First-principles data

Within PET-MAD-S 1.6+D3(BJ) (machine-learned potential), AlNaPo<sub>2</sub> (#140) is found to have an incompressibility of 24 GPa.

Within DFT (PBEsol), a neutral oxygen interstitial defect (O<sub>i</sub>) in Sn<sub>2</sub>Ge<sub>3</sub> (#8) (supercell size: 30 atoms) is found to have a max. displacement of host atoms of 0.481 angstrom.

Within DFT (LDA), a neutral vacant tin site (Va<sub>Sn</sub>) (site 2 of 3) in Sn<sub>3</sub>Ti<sub>2</sub>SSe<sub>9</sub> (#1) (supercell size: 30 atoms) is found to have a density of states N(E) averaged over approximately E<sub>F</sub> ± 0.4 eV of 0.425 states/eV per atom.

B substituting for C in TiSiC2 (P-4m2) (1 in 16) was studied in PBEsol+SOC, where its net magnetic moment of the simulation cell (spin only) equals 1 μB, its largest on-site spin moment equals 0.240 μB and its highest atom-resolved orbital moment m<sub>L</sub> in absolute value equals 0.001 μB.